threefold-coordinated Si atom with one dangling bond and three O neighbours, near the interface between SiO2 and Si(110), distance from interface 2 into the amorphous SiO2: 4.3 Å
functional: HSE06
remark: one site in one model; this method missed its lab check
(+1/0) charge transition level above the Si VBM: 0.85 eV
thermodynamic transition level (+1/0), energy below the conduction band minimum of Si: 0.28 eV
thermodynamic transition level ε(+1/0) relative to the valence band maximum of amorphous SiO2: 4.44 eV
thermodynamic transition level (+1/0), energy below the conduction band minimum of amorphous SiO2: 3.03 eV